r2SCAN run on polar orthorhombic (Pca21) Hf0.5Zr0.5O2, (101) film at +2% biaxial strain, one quasi-random Hf16Zr16O64 cell, uniform polarization reversal with the polar and spacer layers swapping roles (remark: not checked against measurements; another path to the same state is lower) finished: ferroelectric switching energy barrier = 56.5 meV per formula unit